With LDA, we obtain for In3Ga3AlP7 (space group R3m) an electron effective mass of 0.09 electron masses. With PBEsol, we obtain for CuGa$_{3}$P$_{2}$Se$_{2}$ (space group P$\bar{4}$m2) an electron effective mass of 0.07 electron masses. Calculations on Mg$_{2}$GaPN$_{4}$ (space group Pmn2$_{1}$) with r2SCAN yield an electron effective mass of 0.32 electron masses. With PBEsol, we obtain for Na$_{2}$Ag$_{3}$Br$_{5}$ (space group C2/m) an electron effective mass of 0.23 electron masses. With PBEsol, we obtain for Ba$_{2}$ZrTiN$_{4}$ (space group I$\bar{4}$) (remark: doubtful) an electron effective mass of 1.34 electron masses. With LDA, we obtain for ScLiO2 (space group R-3m) an electron effective mass of 0.59 electron masses. Calculations on CaSnSSe (space group Pmm2) with LMBJ yield an electron effective mass of 0.22 electron masses. With GLLB-SC, we obtain for Zn$_{3}$PI$_{3}$ (space group Pm) an electron effective mass of 0.19 electron masses. With r2SCAN+D4, we obtain for Cs2Li2MgZnS4 (space group C222) an electron effective mass of 0.31 electron masses. Calculations on SnGe$_{3}$S$_{8}$ (space group C2/m) with BEEF-vdW (remark: doubtful) yield an electron effective mass of 0.52 electron masses. Calculations on Ba$_{3}$Sc$_{4}$O$_{9}$ (space group R$\bar{3}$m) with PBEsol (remark: doubtful) yield an electron effective mass of 1.64 electron masses. Calculations on BiRhBr$_{6}$ (space group C2) with r2SCAN+D3(BJ) yield an electron effective mass of 1.36 electron masses. With GFN1-xTB (tight binding), we obtain for SiGeC$_{3}$ (space group Cm) an electron effective mass of 0.77 electron masses. Calculations on HfSn$_{2}$GeO$_{8}$ (space group Cmmm) with r2SCAN+rVV10 yield an electron effective mass of 0.29 electron masses. Calculations on Lu$_{4}$N$_{2}$Te$_{2}$Se (space group C2/m) with r2SCAN+D3(BJ) yield an electron effective mass of 0.49 electron masses. With PBEsol, we obtain for KAlSiO$_{4}$ (space group I$\bar{4}$) an electron effective mass of 0.50 electron masses.